Compound & Symmetry & Case & Functional & Remark & Result \\
\hline
Au1 Si1 Y1 & P-6m2 & (11-20) surface plane, 10.7 Å film & HSE06 & - & average DOS within approximately ±0.2 eV of the Fermi level 0.317 states/eV per atom \\
Hf2 In1 Mo1 & P4/mmm & (110) surface plane, 4.8 Å film & MGGAC & - & average DOS within approximately ±0.2 eV of the Fermi level 1.068 states/eV per atom \\
PtIn5 & I4/mcm & (100) surface, 3.5 Å film & rev-vdW-DF2 & - & average DOS within approximately ±0.2 eV of the Fermi level 0.585 states/eV per atom \\
Au1 Ba1 Mg1 & P4/nmm & (101) surface plane, 15.9 Å film & r²SCAN & - & average DOS within approximately ±0.2 eV of the Fermi level 0.680 states/eV per atom \\
RhCu5Al6 & Cmmm & (010) surface, 18.9 Å film & PBEsol & - & average DOS within approximately ±0.2 eV of the Fermi level 0.252 states/eV per atom \\
Co2 Ge1 Zn1 & P4/mmm & (110) surface plane, 4.0 Å film & optB86b-vdW & - & average DOS within approximately ±0.2 eV of the Fermi level 1.540 states/eV per atom; spin polarisation in the vicinity of the Fermi level -68.69 %; largest local spin magnetic moment μ_spin 0.877 μB \\
Ni2 Pt1 & I41/amd & (001) surface plane, 22.0 Å film & HSE06 & - & average DOS within approximately ±0.2 eV of the Fermi level 0.249 states/eV per atom; spin polarisation in the vicinity of the Fermi level -18.57 %; largest local spin magnetic moment μ_spin 1.271 μB \\
Ga2 Ir1 Ti5 & I4/mmm & (100) surface plane, 4.5 Å film & PBEsol & - & average DOS within approximately ±0.2 eV of the Fermi level 1.490 states/eV per atom \\
Sc3Si & Pnma & (110) surface, 8.2 Å film & HSE06 & - & average DOS within approximately ±0.2 eV of the Fermi level 0.661 states/eV per atom \\
V5Au & Cmmm & (100) surface, 4.4 Å film & mBEEF & - & average DOS within approximately ±0.2 eV of the Fermi level 1.277 states/eV per atom \\
C1 Cr2 Si2 Y2 & C2/m & - & r²SCAN & - & average DOS within approximately ±0.2 eV of the Fermi level 0.363 states/eV per atom \\
Ge4 V1 W1 & C2/m & (110) surface plane, 9.1 Å film & PBEsol & - & average DOS within approximately ±0.2 eV of the Fermi level 0.605 states/eV per atom \\
Nb1 Pd1 Ti1 Zn1 & P4mm & (110) surface plane, 7.9 Å film & HSE06 & - & average DOS within approximately ±0.2 eV of the Fermi level 0.506 states/eV per atom \\
Ag2Al & P21/m & (010) surface, 7.5 Å film & HSE06 & - & average DOS within approximately ±0.2 eV of the Fermi level 0.227 states/eV per atom \\
PtAg8 & I4/mmm & - & HISS & - & average DOS within approximately ±0.2 eV of the Fermi level 0.202 states/eV per atom \\
Mg5 Ni1 & P4/mmm & (110) surface plane, 8.8 Å film & MVS & - & average DOS within approximately ±0.2 eV of the Fermi level 0.452 states/eV per atom \\
Ca1 Ge1 Pt1 Si2 & I4mm & (100) surface plane, 12.8 Å film & HSE06 & - & average DOS within approximately ±0.2 eV of the Fermi level 0.278 states/eV per atom \\
PdNi3GeSi & P3m1 & (11-20) surface, 5.9 Å film & AM05 & - & average DOS within approximately ±0.2 eV of the Fermi level 0.679 states/eV per atom \\
Co5 Ir1 Sc6 & Cmmm & (010) surface plane, 19.7 Å film & PBEsol & - & average DOS within approximately ±0.2 eV of the Fermi level 0.661 states/eV per atom; largest local spin magnetic moment μ_spin 0.000 μB \\
Mg2 Nb1 Pd3 & P4/mmm & (110) surface plane, 6.2 Å film & r2SCAN+D3(BJ)-ATM & - & average DOS within approximately ±0.2 eV of the Fermi level 0.533 states/eV per atom \\
In4SbSe3 & I4/mmm & (100) surface, 5.9 Å film & PBEsol & - & average DOS within approximately ±0.2 eV of the Fermi level 0.269 states/eV per atom \\
Ag1 Al2 Cu4 Ni1 & R3m & (11-20) surface plane, 4.1 Å film & r2SCAN+rVV10 & doubtful & average DOS within approximately ±0.2 eV of the Fermi level 0.356 states/eV per atom \\
Bi3 S4 & R-3m & two-dimensional (2D) nanosheet, 1 layer & r²SCAN & - & average DOS within approximately ±0.2 eV of the Fermi level 0.311 states/eV per atom \\
In1 Ti1 & - & (001) surface slab, about 10 Å thick ({10-10} on the underlying hexagonal axes) & SOGGA & doubtful: the cells may be in different spin or electronic states, so their differences needn't come from the stated change & average DOS within approximately ±0.2 eV of the Fermi level 1.496 states/eV per atom \\
Mg1 Pt2 Ta1 & P4/mmm & (110) surface plane, 12.1 Å film & MS1 & - & average DOS within approximately ±0.2 eV of the Fermi level 0.609 states/eV per atom \\
Ir2 Mo1 & Pnma & (100) surface plane, 4.8 Å film & GAM & - & average DOS within approximately ±0.2 eV of the Fermi level 1.166 states/eV per atom \\
Ge1 Mg1 Mn1 & - & (100) surface slab, about 8 Å thick, with Ga for the outermost Mg & r²SCAN & - & average DOS within approximately ±0.2 eV of the Fermi level 0.555 states/eV per atom; spin polarisation in the vicinity of the Fermi level -9.76 %; largest local spin magnetic moment μ_spin 3.557 μB \\
SrZn3 & Pmmn & - & HSE06 & - & average DOS within approximately ±0.2 eV of the Fermi level 0.341 states/eV per atom \\
Au1 Ca6 Zn5 & Cmmm & (100) surface plane, 7.7 Å film & PBEsol & - & average DOS within approximately ±0.2 eV of the Fermi level 0.893 states/eV per atom \\
Al1 Mn1 V4 & P4/mmm & (110) surface plane, 8.4 Å film & r2SCAN+rVV10 & - & average DOS within approximately ±0.2 eV of the Fermi level 0.995 states/eV per atom \\
SrMgLaIn & P4mm & (110) surface, 13.9 Å film & MVS & - & average DOS within approximately ±0.2 eV of the Fermi level 0.731 states/eV per atom \\
Pt1 Ru1 & R-3m & (10-11) surface plane, 4.7 Å film & HSE12s & - & average DOS within approximately ±0.2 eV of the Fermi level 0.841 states/eV per atom \\